{"formula": "O₂/α-cristobalite SiO₂(101) with 4.9 NH₂ nm⁻²", "case": "molecular adsorbate, areal density 0.61 nm⁻²", "xc": "r2SCAN+rVV10", "remark": "the surface is metastable, as it has a lower form", "shortest nonbonded distance from O of the adsorbed species to H of the substrate surface [Å]": 2.52, "largest O-O bond length change upon adsorption [Å]": 0.001}